compound  symmetry  system  method  remark  result
MgSc2CSn  P4/mmm  -  HSE06  without LO-TO splitting  highest Γ-point phonon frequency 599 1/cm
HgLiCsSe2  I-4m2  -  PBEsol  -  ΔH_f -0.93 eV atom⁻¹
Ga3Ir3TiHf2Mg3  Imm2  ε_biax = +3.6% in the (001) plane, all other strains zero  HSE06  -  theoretical E_g (direct) 1.447 eV
Ag2LiMg4  R-3m  -  r2SCAN+SOC  -  theoretical VBM–CBM gap 0.00 eV
SrBa2S3  P-3m1  -  PET-OMAD-S (machine-learned potential)  -  K_0 47 GPa
CdNaRb2F6  Fm-3m  -  PBEsol  -  K_0 38 GPa
Ca2Pd3Au  R-3m  -  r²SCAN  -  D(E) averaged from about 0.2 eV below to about 0.2 eV above E_F 0.400 states/eV per atom
Ga5BAs6  Pmm2  -  PBEsol  -  theoretical E_g (direct) 0.520 eV